| compound | symmetry | system | method | remark | result |
|---|---|---|---|---|---|
| monoclinic ZrO2 | P21/c, monoclinic | Ca at the Zr position next to Nb at the Zr position (Ca_Zr–Nb_Zr), in its lowest form at each charge | HSE06 | not checked against measurements | defect relaxation volume in charge state -1 at EF = E_VBM 3.2 Å3; trace of the relaxation volume tensor for q = -1, EF at the CBM 3.8 Å3; change in formation energy per unit tensile biaxial strain in the (001) plane for charge state -1 with the Fermi level at the valence band maximum -95 meV/%; slope of defect formation energy vs. tensile strain, uniaxial stress along [100], charge -1, Fermi level at the valence band edge -53 meV/% |
| BN | F-43m | Be on B's site next to Si on B's site, in its lowest form at each charge | HSE06 | not checked against measurements | relaxation volume in charge state 0 9.0 Å3; (dE_f/dε_∥)_min over orientations, (001) biaxial strain, tension positive, q = 0 -363 meV/%; biaxial strain coefficient of the defect formation energy ((001) plane, tensile positive), highest value over all orientations, charge state 0 -338 meV/%; strain sensitivity of the defect formation energy under [110] uniaxial tensile stress, signed minimum over orientations (q = 0) -190 meV/%; rate of change of the formation energy with uniaxial-stress tensile strain along [110], q = 0, highest value over orientations -162 meV/% |
| sphalerite-type CdTe | - | F at the Te position (F_Te), in its lowest form at each charge | r²SCAN | not checked against measurements | defect relaxation volume in charge state -1 at EF = E_VBM -38.0 Å3; trace of the relaxation volume tensor for q = -1, EF at the CBM -50.8 Å3; lower bound over defect orientations of the formation energy change per unit tensile biaxial strain in the (001) plane, charge -1, Fermi level at VBM 32 meV/%; maximum dE_f/dε over defect orientations for biaxial tensile strain in the (001) plane, q = -1, EF at the VBM 125 meV/%; minimum ∂E_form/∂ε over orientations, uniaxial tension along [110] with lateral relaxation, charge state -1, Fermi level at Ev 16 meV/%; max ∂E_form/∂ε for [110] uniaxial stress, tension positive, maximum taken over orientations, charge state q = -1, εF = VBM 72 meV/% |
| α-Al2O3 | R-3c | Mg on Al's site next to interstitial Cu, in its lowest form at each charge | DD-r2SCAN | not checked against measurements | relaxation volume in charge state 0 13.0 Å3; formation energy sensitivity to equibiaxial tensile strain in the (001) plane for the defect with charge 0, ∂E_form/∂ε -235 meV/%; strain derivative of the defect formation energy under uniaxial tension along [100], charge state 0 -83 meV/% |
| hexagonal La2O3 | - | interstitial Pt atom (Pt_i), in the lowest form on its migration path | HSE06 | a rival form or path lies close; not checked against measurements | relaxation volume in charge state 0 28.1 Å3 |
| zinc-blende ZnS | F-43m | Sc on Zn's site, in its lowest form at each charge | DD-r2SCAN | not checked against measurements | defect relaxation volume in charge state +1 at EF = E_VBM 13.1 Å3; trace of the relaxation volume tensor for q = +1, EF at the CBM 23.0 Å3; change in formation energy per unit tensile biaxial strain in the (001) plane for charge state +1 with the Fermi level at the valence band maximum -52 meV/%; slope of defect formation energy vs. tensile strain, uniaxial stress along [110], charge +1, Fermi level at the valence band edge -27 meV/% |
| diamond cubic Si | Fd-3m, cubic | Bi on a lattice site next to Te on a lattice site (Bi_Si–Te_Si), in its lowest form at each charge | HSE06 | - | defect relaxation volume in charge state +1 at EF = E_VBM 26.3 Å3; trace of the relaxation volume tensor for q = +1, EF at the CBM 23.4 Å3; change in formation energy per unit tensile biaxial strain in the (001) plane for charge state +1 with the Fermi level at the valence band maximum -202 meV/%; minimum ∂E_form/∂ε over orientations, uniaxial tension along [110] with lateral relaxation, charge state +1, Fermi level at Ev -113 meV/%; max ∂E_form/∂ε for [110] uniaxial stress, tension positive, maximum taken over orientations, charge state q = +1, εF = VBM -75 meV/% |
| hexagonal GaN | - | F at the N position next to Zn at the Ga position (F_N–Zn_Ga), in its lowest form at each charge | r²SCAN | not checked against measurements | defect relaxation volume in charge state -1 at EF = E_VBM 6.1 Å3; trace of the relaxation volume tensor for q = -1, EF at the CBM 0.4 Å3; change in formation energy per unit tensile biaxial strain in the (001) plane for charge state -1 with the Fermi level at the valence band maximum -15 meV/%; minimum ∂E_form/∂ε over orientations, uniaxial tension along [100] with lateral relaxation, charge state -1, Fermi level at Ev -47 meV/%; max ∂E_form/∂ε for [100] uniaxial stress, tension positive, maximum taken over orientations, charge state q = -1, εF = VBM 56 meV/% |
| TiTaN2 | I41/amd | O trapped at a vacancy of N, O next to 3 Ta and 3 Ti and 2 N | r²SCAN | the real crystal is probably full of vacancies, unlike this ideal one; rough, from a coarse k-mesh | defect relaxation volume 1.8 Å3 |
| ZrSiO4 | I41/amd | P on Si's site next to a vacancy of O, in its lowest form at each charge | r²SCAN | not checked against measurements | defect relaxation volume in charge state +1 at EF = E_VBM -3.8 Å3; trace of the relaxation volume tensor for q = +1, EF at the CBM 0.6 Å3; change in formation energy per unit tensile biaxial strain in the (001) plane for charge state +1 with the Fermi level at the valence band maximum 24 meV/%; minimum ∂E_form/∂ε over orientations, uniaxial tension along [100] with lateral relaxation, charge state +1, Fermi level at Ev 3 meV/%; max ∂E_form/∂ε for [100] uniaxial stress, tension positive, maximum taken over orientations, charge state q = +1, εF = VBM 20 meV/% |
| 4H-SiC | P63mc | C on Si's site next to a vacancy of Si, in its lowest form at each charge | DD-r2SCAN | the spin is unsure; not checked against measurements | defect relaxation volume in charge state -2 at EF = E_VBM -5.8 Å3; trace of the relaxation volume tensor for q = -2, EF at the CBM -6.8 Å3; change in formation energy per unit tensile biaxial strain in the (001) plane for charge state -2 with the Fermi level at the valence band maximum 261 meV/%; minimum ∂E_form/∂ε over orientations, uniaxial tension along [100] with lateral relaxation, charge state -2, Fermi level at Ev 102 meV/%; max ∂E_form/∂ε for [100] uniaxial stress, tension positive, maximum taken over orientations, charge state q = -2, εF = VBM 109 meV/% |
| zinc-blende GaAs | F-43m | interstitial Mn, in the lowest form on its migration path | GGA-PBEsol | a rival form or path lies close; the same calculation in r2SCAN missed its lab check | defect relaxation volume in charge state +1 at EF = E_VBM 13.8 Å3; trace of the relaxation volume tensor for q = +1, EF at the CBM 30.9 Å3 |
| hexagonal TaN | P-62m, hexagonal | Ar diffusing interstitially, on the way Ar takes a site of N and pushes that atom out, at the highest saddle for diffusion along [001], Ar next to 4 Ta and 2 N, host Ta/N displaced off the lattice sites | r²SCAN | rough, from a coarse k-mesh | defect relaxation volume 21.9 Å3 |
| orthorhombic Ni2Si | Pnma, orthorhombic | interstitial Br atom (Br_i), most stable site, Br takes a site of Si and pushes that atom out, Br next to 9 Ni and 1 Si, host Si/Ni displaced off the lattice sites | r²SCAN | rough, from a coarse k-mesh | defect relaxation volume 28.8 Å3 |
| monoclinic HfO2 | - | La at the Hf position next to an O monovacancy (La_Hf–V_O), in its lowest form at each charge | r²SCAN | not checked against measurements | defect relaxation volume in charge state +1 at EF = E_VBM 7.4 Å3; trace of the relaxation volume tensor for q = +1, EF at the CBM 8.3 Å3; change in formation energy per unit tensile biaxial strain in the (001) plane for charge state +1 with the Fermi level at the valence band maximum -132 meV/%; slope of defect formation energy vs. tensile strain, uniaxial stress along [100], charge +1, Fermi level at the valence band edge 2 meV/% |
| bixbyite In2O3 | - | Mo at the In position next to an O interstitial (Mo_In–O_i), in its lowest form at each charge | HSE06 | not checked against measurements | defect relaxation volume in charge state +1 at EF = E_VBM 2.2 Å3; trace of the relaxation volume tensor for q = +1, EF at the CBM 8.1 Å3; lower bound over defect orientations of the formation energy change per unit tensile biaxial strain in the (001) plane, charge +1, Fermi level at VBM -52 meV/%; maximum dE_f/dε over defect orientations for biaxial tensile strain in the (001) plane, q = +1, EF at the VBM -6 meV/%; minimum ∂E_form/∂ε over orientations, uniaxial tension along [110] with lateral relaxation, charge state +1, Fermi level at Ev -52 meV/%; max ∂E_form/∂ε for [110] uniaxial stress, tension positive, maximum taken over orientations, charge state q = +1, εF = VBM 48 meV/% |
| cubic MgO | Fm-3m, cubic | Ti at the Mg position next to a Mg monovacancy (Ti_Mg–V_Mg), in its lowest form at each charge | HSE06 | not checked against measurements | defect relaxation volume in charge state -1 at EF = E_VBM 3.2 Å3; trace of the relaxation volume tensor for q = -1, EF at the CBM -7.2 Å3 |
| zincblende InP | - | C at the P position next to C at the P position (C_P–C_P), in its lowest form at each charge | DD-r2SCAN | - | defect relaxation volume in charge state +2 at EF = E_VBM -4.7 Å3; trace of the relaxation volume tensor for q = +2, EF at the CBM 23.4 Å3; change in formation energy per unit tensile biaxial strain in the (001) plane for charge state +2 with the Fermi level at the valence band maximum 19 meV/%; minimum ∂E_form/∂ε over orientations, uniaxial tension along [110] with lateral relaxation, charge state +2, Fermi level at Ev -5 meV/%; max ∂E_form/∂ε for [110] uniaxial stress, tension positive, maximum taken over orientations, charge state q = +2, εF = VBM 24 meV/% |
| hexagonal NbB2 | P6/mmm, hexagonal | interstitial Cl atom (Cl_i), another low site, Cl next to 2 B, 1.11 Å from the nearest ideal B site | r²SCAN | the real crystal is probably full of vacancies, unlike this ideal one; rough, from a coarse k-mesh | defect relaxation volume 25.6 Å3 |